Zr2Co3Al (space group P63/mmc), (10-10) surface, 13.1 Å film by HSE03 -> theoretical VBM–CBM gap 0.00 eV
OsOF3 (space group Cmcm), sheet, 1 layer by rev-vdW-DF2 (remark: doubtful: the average over energy may be far from the value at the Fermi level itself, and can even change the other way) -> density of states within about 0.2 eV of the Fermi energy 0.229 states/eV per atom
Sr2Au3Ga4Bi (space group C222, #21), cadmium substitutional on gold (5-fold site), 1 of 9 replaced by r2SCAN meta-GGA -> a-axis length 6.431 Å, unit cell dimension b 6.444 Å, c 11.12 Å, average distance from the dopant site to its 5 nearest neighbors 2.724 Å, lattice volume change on a per-atom basis 1.029 %
LuCuO3 (space group R-3c, #167) by PBEsol+DMFT -> theoretical VBM–CBM gap 0.00 eV
Nb4B2SnGe (space group P-6m2, #187) by r2SCAN meta-GGA -> theoretical VBM–CBM gap 0.00 eV
8H-ZnS, titanium substitutional on zinc (site 4 of 4), 1 of 24 replaced by vdW-DF2 (remark: doubtful) -> theoretical width of the largest electronic gap close to E_F 1.686 eV [lab value: undoped ZnS (8H, P63mc): band gap = 3.83 eV]
TaZn2Ga4 (space group I4/mmm) by HSE06 hybrid DFT -> density of states within about 0.4 eV of the Fermi energy 0.312 states/eV per atom
HgVO3 (space group P-1), sheet, 1 layer by r²SCAN+D3(BJ) -> electron band mass 1.61 m_e
Mg3La4Ge (space group P4/mmm) by r²SCAN+SOC (remark: doubtful: it includes the strain energy of another functional's geometry) -> E_f -0.31 eV atom⁻¹
BaCdSbF (space group P4/nmm) by DFT (PBEsol) -> theoretical width of the largest electronic gap close to E_F 0.238 eV, theoretical HOMO-LUMO energy gap ΔE_HL 0.238 eV
PtAl3 (space group Pnma, #62), (100) surface plane, 10.2 Å thick film by r²SCAN+rVV10 -> vacuum work function 4.35 eV
Ba3Pd4Au4 (space group I-42m, #121), neutral nitrogen interstitial, 33 atoms/cell by r2SCAN meta-GGA (remark: doubtful: the average over energy may be far from the value at the Fermi level itself, and can even change the other way) -> density of states within about 0.4 eV of the Fermi energy 0.222 states/eV per atom